Computed values

| Crystal | Symmetry | Case | measured | Functional | Remark | Result |
|---|---|---|---|---|---|---|
| I-copper tungsten sulfide | - | ultrathin sheet, 1 layer | - | PET-OMAD-S+D3(BJ) (machine-learned potential) | - | cleavage energy 0.58 J/m2 |
| rutile SnO2 | P42/mnm | - | band gap 3.6 eV (n-type) | HSE06@PBE | - | theoretical smallest direct gap 2.726 eV |
| Ga3AsSb2 | P3m1 | neutral gallium vacancy (VGa) (next to 4 Sb), 24-atom cell | - | GGA-PBEsol | doubtful | density of states within about 0.4 eV of the Fermi level 0.296 states/eV per atom |
| (101)-oriented MoCo surface | P4/mmm | 17.0 Å film | - | rVV10 | - | work function 5.26 eV |
| Hg4TiGeSe8 | C2 | - | - | r²SCAN | - | mean electron mass 0.24 m_e |
| MoSSe | - | tantalum dopant on a molybdenum site (TaMo) in a sheet, 1 in 12 | - | HSEsol | - | theoretical widest gap near the Fermi level 1.326 eV; theoretical gap between filled and empty levels 0.375 eV; net spin moment of the cell 1 μB; largest spin moment on one atom 0.108 μB |
| (010)-oriented ScZrGa2Ge2 surface | Amm2 | 3.9 Å film | - | r²SCAN | - | mean distance to the nearest neighbour 2.686 Å; distance between the film's outermost nuclei 3.307 Å; shortest distance between two atoms 2.579 Å |
| RbKH2 | R-3m | - | - | HSEsol | - | theoretical widest gap near the Fermi level 4.050 eV; theoretical gap between filled and empty levels 4.050 eV |
| (010)-oriented CoAgCu3 surface | Imm2 | 7.3 Å film | - | EAM (force field) | - | surface energy 1.51 J/m2 |
| marshite (cuprous iodide) | - | (110) slab, 18.9 Å film | CuI (F-43m): ionisation energy 6 eV (photoemission threshold) | r²SCAN | - | ionization energy 4.80 eV |
| LuBiV2O8 | I-4 | - | - | PET-OMat-S (machine-learned potential) | - | transverse speed of sound in a polycrystal 2.756 km/s; elastic Debye temperature 398.1 K |
| (100)-oriented rutile-type silicon dioxide surface | - | 6.3 Å film | SiO2 (amorphous): ionisation energy 9.4 eV | GGA-PBEsol | - | ionization energy 8.75 eV |
| BaPtZnGa | R3m | neutral gallium vacancy (VGa), 32-atom cell, from the pure elements | - | PET-OMAD-S (machine-learned potential) | - | defect formation energy 1.63 eV |
| PtPd2NiSi3Ge | Pm | - | - | LAK | doubtful: it includes the strain energy of another functional's geometry | energy of formation -0.34 eV/atom |
| Li | - | (11-20) film, about 8 Å thick, with Ag for the outermost Li | - | GGA-PBEsol | - | mean distance to the nearest neighbour 2.633 Å; height between the outermost atoms 5.251 Å; distance from a replaced site to the nearest atom of the rest of the film 2.625 Å |
| Zn2SnGeO6 | R3 | - | - | SevenNet-l3i5 (machine-learned potential) | - | energy of formation -1.52 eV/atom |
| LiNb2O5 | Pmmn | (010) surface, 6.1 Å film | - | GGA-PBEsol | - | mean distance to the nearest neighbour 1.897 Å; distance between the film's outermost nuclei 4.634 Å; shortest distance between two atoms 1.854 Å |
| ScInN2 | R-3m | magnesium dopant on an indium site (MgIn), under -2% of biaxial strain in the (0001) plane ({111} on the underlying cubic axes), 1 in 7 | - | GGA-PBEsol | - | substitution energy -1.34 eV |
| Al4SbAs3 | P-43m | - | - | rSCAN | - | volume 24.4 Å³/atom |
| Hf2TaC3 | P-3m1 | - | - | GGA-PBEsol | - | elastic constant C33 540.8 GPa; elastic constant C44 235.1 GPa; Poisson's ratio (Hill average) 0.199; longitudinal speed of sound in a polycrystal 6.505 km/s; transverse speed of sound in a polycrystal 3.989 km/s; elastic Debye temperature 576.8 K |
| (100)-oriented WGeSi surface | I4mm | 4.9 Å film | - | GGA-PBEsol | - | surface energy 2.42 J/m2 |
| (10-10)-oriented hexagonal cadmium telluride surface | - | 4.0 Å film | CdTe (F-43m): electron affinity 4.4 eV (approximate value) | GGA-PBEsol | - | electron affinity 3.55 eV |
| CdAlInTe4 | I-4 | neutral aluminum on the indium site (AlIn), 35-atom cell | - | HSE06@PBE | - | theoretical widest gap near the Fermi level 2.134 eV; theoretical gap between filled and empty levels 2.134 eV |
| Ti5C2N3 | C2/m | (100) surface, 4.4 Å film | - | GGA-PBEsol | - | density of states within about 0.2 eV of the Fermi level 0.754 states/eV per atom |
| (010)-oriented NbVO5 surface | Cm | 5.6 Å film | - | GGA-PBE | - | theoretical smallest direct gap 2.189 eV |
| (110)-oriented NiCu2 surface | C2/m | 7.4 Å film | - | GGA-PBE | - | theoretical band gap 0.00 eV |
| (10-10)-oriented wurtzite aluminum nitride surface | - | 10.8 Å film | AlN (wurtzite, P63mc): electron affinity 1.9 eV (298 K) | GGA-PBEsol | - | electron affinity 3.07 eV |
| RbCuTiN2 | P-4m2 | - | - | GGA-PBEsol | - | lattice constant a 3.565 Å; lattice constant c 6.423 Å; density 4.575 g/cm³; mean distance to the nearest neighbour 2.188 Å; mean distance from N to its 4 nearest neighbours 2.011 Å |
| zinc-blende indium(III) antimonide | - | neutral antimony on the indium site (SbIn), 32-atom cell, Sb-rich | - | PET-OMat-S+D3(BJ) (machine-learned potential) | - | defect formation energy 1.20 eV |
| In2GaAs3 | - | (11-20) slab, about 11 Å thick ({110} on the underlying cubic axes), with N for the outermost As | - | HSE06@PBE | - | theoretical band gap 0.35 eV |
| PbTl2GeTe2 | R3m | - | - | DFT-LDA | - | volume 33.7 Å³/atom |
| Cu2STe | P4mm | ultrathin sheet, 3 layers | - | PBE+D3 | doubtful | work function 6.06 eV |